Computed values

Mn_3 cluster adsorbed on the α-cristobalite SiO₂(101) surface at a coverage of 4.9 single silanols/nm², unreacted with the surface by PBEsol (remark: the same calculation in r2SCAN+rVV10 missed its lab check; rests on an intact structure that is metastable against reacting with the surface) → energy of the heaped or upright form less the flat-lying form -0.37 eV
Mo3 cluster adsorbed on clean GaN(101̄0), unreacted with the surface by PBEsol (remark: the same calculation in r2SCAN+rVV10 missed its lab check; rests on an intact structure that is metastable against reacting with the surface) → energy of the heaped or upright form less the flat-lying form 0.94 eV
Ir_3 on fully CH₃-terminated Si(111) (one CH₃ on each top Si atom), unreacted with the surface by PBEsol (remark: the same calculation in r2SCAN+rVV10 missed its lab check; may include a change of the surface itself; rests on an intact structure that is metastable against reacting with the surface; the flat form may be barely stable, or a saddle) → energy of the heaped or upright form less the flat-lying form -1.07 eV
a 3-atom Cu cluster on bare InP(110), unreacted with the surface by r²SCAN+rVV10 (remark: this method missed its lab check; may include a change of the surface itself; an atom lies within the surface; rests on an intact structure that is metastable against reacting with the surface; the flat form isn't level) → energy of the heaped or upright form less the flat-lying form 0.23 eV
4-atom W nucleus on a Cu(111) substrate, unreacted with the surface by PBEsol (remark: the same calculation in r2SCAN+rVV10 missed its lab check; rests on an intact structure that is metastable against reacting with the surface) → energy of the heaped or upright form less the flat-lying form 0.88 eV
6-atom Ir nucleus on a W(110) substrate, unreacted with the surface by RPBE (remark: the same calculation in r2SCAN+rVV10 missed its lab check) → energy of the heaped or upright form less the flat-lying form 3.41 eV
Ir 3-atom cluster supported on TiN(111) with a complete NH layer occupying the next layer of N sites, unreacted with the surface by PBEsol (remark: the same calculation in r2SCAN+rVV10 missed its lab check; rests on an intact structure that is metastable against reacting with the surface; an idealized termination; the flat form isn't level) → energy of the heaped or upright form less the flat-lying form -1.49 eV
Ir_5/α-MoO₃(010) (clean surface), unreacted with the surface by rev-vdW-DF2 (remark: the same calculation in r2SCAN+rVV10 missed its lab check; the flat form isn't level) → energy of the heaped or upright form less the flat-lying form -0.84 eV
Ag4 cluster adsorbed on clean AlN(101̄0), unreacted with the surface by r²SCAN+rVV10 (remark: this method missed its lab check) → energy of the heaped or upright form less the flat-lying form 0.55 eV
Cu3 cluster adsorbed on clean TiC(100), unreacted with the surface by r²SCAN+rVV10 (remark: this method missed its lab check) → energy of the heaped or upright form less the flat-lying form 0.37 eV
Bi_3 cluster on an h-BN monolayer, unreacted with the surface by PBEsol (remark: the same calculation in r2SCAN+rVV10 missed its lab check) → energy of the heaped or upright form less the flat-lying form 0.05 eV
cluster of 6 Cu atoms on a MoS₂ monolayer, unreacted with the surface by rev-vdW-DF2 (remark: the same calculation in r2SCAN+rVV10 missed its lab check) → energy of the heaped or upright form less the flat-lying form -0.16 eV
Al_6 cluster on the clean m-HfO₂(1̄11) surface, unreacted with the surface by rev-vdW-DF2 (remark: the same calculation in r2SCAN+rVV10 missed its lab check; the flat form isn't level) → energy of the heaped or upright form less the flat-lying form -0.44 eV
Re_2/α-Al₂O₃(0001) (clean surface), unreacted with the surface by r²SCAN+rVV10 (remark: this method missed its lab check; the flat form isn't level) → energy of the heaped or upright form less the flat-lying form 0.78 eV
a 6-atom Ni cluster on bare MgO(100), unreacted with the surface by HSE06+D3(BJ)//r²SCAN+rVV10 (remark: the same calculation in r2SCAN+rVV10 missed its lab check; the flat form isn't level) → energy of the heaped or upright form less the flat-lying form -0.30 eV
cluster of 4 Rh atoms on a MoTe₂ monolayer, unreacted with the surface by PBEsol (remark: the same calculation in r2SCAN+rVV10 missed its lab check; the flat form isn't level) → energy of the heaped or upright form less the flat-lying form 0.03 eV
Cu_6 cluster on clean Si-Co-Si-trilayer-terminated CoSi₂(111), unreacted with the surface by r²SCAN+rVV10 (remark: this method missed its lab check) → energy of the heaped or upright form less the flat-lying form 1.19 eV
5-atom Mo nucleus on an Ag(111) substrate, unreacted with the surface by r²SCAN+rVV10 (remark: this method missed its lab check; rests on an intact structure that is metastable against reacting with the surface; the program warned about an electronic state) → energy of the heaped or upright form less the flat-lying form -0.53 eV
Ag2 cluster adsorbed on clean ZrN(100), unreacted with the surface by r²SCAN+rVV10 (remark: this method missed its lab check; the program warned about an electronic state) → energy of the heaped or upright form less the flat-lying form 0.86 eV
3-atom Au nucleus on a Ru(0001) substrate, unreacted with the surface by PBEsol (remark: the same calculation in r2SCAN+rVV10 missed its lab check) → energy of the heaped or upright form less the flat-lying form 1.13 eV
supported Ni_4 cluster on the θ-TaN(0001) surface with a complete NH layer in the next N positions, unreacted with the surface by RPBE (remark: the same calculation in r2SCAN+rVV10 missed its lab check; a lower flat form between the capping groups may have been missed; rests on an intact structure that is metastable against reacting with the surface; the flat form may be barely stable, or a saddle; an idealized termination) → energy of the heaped or upright form less the flat-lying form -1.79 eV
a 4-atom Au cluster on bare TaC(100), unreacted with the surface by r²SCAN+rVV10 (remark: this method missed its lab check; a larger cell may hold a lower, longer shape) → energy of the heaped or upright form less the flat-lying form 0.55 eV
a 6-atom Co cluster on Al(111), unreacted with the surface by RPBE (remark: the same calculation in r2SCAN+rVV10 missed its lab check; a larger cell may hold a lower, longer shape; rests on an intact structure that is metastable against reacting with the surface) → energy of the heaped or upright form less the flat-lying form 0.69 eV
Ru6 cluster adsorbed on graphene, unreacted with the surface by PBEsol (remark: the same calculation in r2SCAN+rVV10 missed its lab check) → energy of the heaped or upright form less the flat-lying form -2.13 eV
6-atom Ir nucleus on a Mo(110) substrate, unreacted with the surface by r²SCAN+rVV10 (remark: this method missed its lab check) → energy of the heaped or upright form less the flat-lying form 2.93 eV
4-atom Ni nucleus on a Rh(111) substrate, unreacted with the surface by PBEsol (remark: the same calculation in r2SCAN+rVV10 missed its lab check) → energy of the heaped or upright form less the flat-lying form 1.02 eV
a 6-atom Ru cluster on monolayer WS2, unreacted with the surface by HSE06+D3(BJ)//r²SCAN+rVV10 (remark: the same calculation in r2SCAN+rVV10 missed its lab check; the program warned about an electronic state; its magnetic state differs between methods; the flat form isn't level) → energy of the heaped or upright form less the flat-lying form -2.05 eV
a 4-atom Ir cluster on β-Si3N4(10-10) with 4.5 NH2 and 4.5 NH per nm², unreacted with the surface by PBEsol (remark: the same calculation in r2SCAN+rVV10 missed its lab check; may include a change of the surface itself; an atom lies within the surface; a lower flat form between the capping groups may have been missed; rests on an intact structure that is metastable against reacting with the surface) → energy of the heaped or upright form less the flat-lying form -0.91 eV
cluster of 6 Mn atoms on a WSe₂ monolayer, unreacted with the surface by r²SCAN+rVV10 (remark: this method missed its lab check; the program warned about an electronic state; the flat form isn't level) → energy of the heaped or upright form less the flat-lying form -0.16 eV
Cu4 cluster adsorbed on clean RuAl(110), unreacted with the surface by PBEsol (remark: the same calculation in r2SCAN+rVV10 missed its lab check) → energy of the heaped or upright form less the flat-lying form 1.13 eV